First-principles data

With DFT-PBEsol, we obtain for Pt8Ga (I4/mmm) a mean atomic volume of 14.9 Å3/atom.
With hybrid DFT (HSE06), we obtain for BeSiAs2 (Pmn21) a mean atomic volume of 18.9 Å3/atom.
Calculations on SrWO4 (No. 36) with DFT-PBEsol yield a mean atomic volume of 13.3 Å3/atom.
With DFT-PBEsol, we obtain for CaCdPb (No. 189) a mean atomic volume of 26.8 Å3/atom.